r2SCAN+rVV10 run on Si(100)-2×1 fully covered by H–Si–Si–NH₂ dimers with the same orientation along the row, MoO2Cl2 adsorbed on a full inhibitor layer of butanethiol (bound by BuSH + NH2* → C4H9S* + NH3; 3.4 per nm²), less one molecule per cell,, 1.18 nm² periodic slab model finished: d_min(Cl_molecule–H_surface) = 2.42 Å, d_min(Mo_molecule–N_surface) = 2.31 Å, vertical distance of the precursor's Mo above the undisturbed layer's highest heavy atom = -1.8 Å
r2SCAN+rVV10 run on a-Si₃N₄ surface bearing 4.3 NH₂ groups and 4.3 NH groups per nm², MoCl5 adsorbed on a full inhibitor layer of phenol (bound by phenol → C6H5O* + H*; 1.7 per nm²), 1.16 nm² periodic slab model (remark: one patch of a glass that a learned potential made; the slab has a lower form) finished: d_min(Cl_molecule–H_surface) = 2.43 Å, d_min(Mo_molecule–N_surface) = 2.33 Å, vertical distance of the precursor's Mo above the undisturbed layer's highest heavy atom = -2.0 Å, net Bader charge on the adsorbed molecule = -0.31 e